First-principles data

* elementary step Rh(CH2CHCH2)3* → Rh(CH2CHCH2)2(CH2CHCH)* + H* on CH2CHCH2-covered Rh(111) with 1.9 preadsorbed CH2CHCH2 per nm², surface cell area 1.57 nm²: rev-vdW-DF2 (remark: this method missed its lab check on clean surfaces' barriers; the barrier may be far too high, as the path may not begin at the reactant's lowest pose; any barrier to entering the layer is left out) transition-state energy referenced to the vapour-phase reactant -0.51 eV
* reaction Ir(C2H4)2(Cp)* → Ir(cyclo[CCHCHCHCH])(C2H4)2* + H* on Ir(111) precovered with 1.2 (Cp) per nm², surface cell area 1.61 nm²: rev-vdW-DF2 (remark: this method missed its lab check on clean surfaces' barriers; any barrier to entering the layer is left out) transition-state energy referenced to the vapour-phase reactant -0.58 eV
* HCHO(a) → HCO(a) + H(a) on Ru(0001) precovered with 1.3 2,4-dimethylpentadienyl/nm², 1.59 nm² cell, dmpd: 2,4-dimethylpentadienyl: RPBE//rev-vdW-DF2 (remark: any barrier to entering the layer is left out) transition-state energy referenced to the vapour-phase reactant -0.35 eV